First-principles data

Bi2ZrO5 [Cmc21]; r2SCAN meta-GGA; formation energy -2.09 eV per atom
Al5P3As2 [No. 5]; DFT-LDA; formation energy -0.58 eV per atom
AgCu7 [Fm-3m]; MS2 (remark: doubtful: it includes the strain energy of another functional's geometry); formation energy 0.06 eV per atom
PdPtS2 [No. 98]; PET-OMAD-S (machine-learned potential); formation energy -0.44 eV per atom
ScAuF6 [R-3]; SevenNet-l3i5 (machine-learned potential); formation energy -2.42 eV per atom
Al3PAsSb [No. 156]; DFT (PBEsol); formation energy -0.31 eV per atom
A15 V3Au [Pm-3n]; DFT (PBEsol); formation energy -0.09 eV per atom
Mg3HfTi2Zr3Pd3 [Cmm2]; DFT (PBEsol) (remark: doubtful: it relaxed to a cell whose proportions differ from the given one's by over 8%); formation energy -0.37 eV per atom
TlPbFCl2 [P21/m]; DFT-LDA (remark: doubtful: it includes the strain energy of another functional's geometry); formation energy -1.49 eV per atom
Cd3ZnSTe3 [No. 156]; DFT-LDA (remark: doubtful: it includes the strain energy of another functional's geometry); formation energy -0.38 eV per atom
Ba3Sr3Zn2 [No. 71]; BEEF-vdW; formation energy -0.12 eV per atom
Sn2Pb3S2Te3 [Cm]; rVV10 (remark: doubtful: it includes the strain energy of another functional's geometry); formation energy -0.43 eV per atom
TiPdSi [P63mc]; r2SCAN meta-GGA; formation energy -0.76 eV per atom
Al4PAsSb2 [No. 25]; r²SCAN+D3(BJ); formation energy -0.40 eV per atom
NbPt6Ga [No. 123]; MACE-MPA-0 (machine-learned potential); formation energy -0.58 eV per atom
CuAg4In3 [No. 187]; HSE06 hybrid DFT; formation energy 0.09 eV per atom
HfPSe [No. 71]; r²SCAN+SOC; formation energy -1.24 eV per atom
Ag2InGaGeO6 [No. 5]; DFT (PBEsol); formation energy -1.27 eV per atom
TiGeTe4 [No. 18]; r2SCAN meta-GGA; formation energy -0.29 eV per atom
Cu2GaAlTe4 [No. 82]; WC (remark: doubtful: it includes the strain energy of another functional's geometry); formation energy -0.19 eV per atom
ZrGaZn2 [No. 139]; HSE06 hybrid DFT; formation energy -0.23 eV per atom
PbTi4O9 [C2]; r²SCAN+rVV10; formation energy -3.03 eV per atom
ScMoN3 [No. 26]; HSE06 hybrid DFT; formation energy -0.79 eV per atom
CaMgGe [No. 129]; r2SCAN meta-GGA; formation energy -0.64 eV per atom